Calculated properties

RPBE gives Ta substituted for Si at the (131) twin boundary in TiSi2 (C54 structure) (1.37 solute atoms per nm², with a the shortest axis and c the longest) (remark: not checked against measurements) an E_seg at the most stable site vs. the same site type in bulk TiSi2 (negative if bound) of -0.95 eV.